At the ωB97X-D3(BJ) level, gaseous MgPhCl⁺ (doublet, rearranged, cation of: chloro(phenyl)magnesium) shows a shortest Mg–C distance of 2.433 angstrom and a Mg–Cl separation of 2.134 angstrom.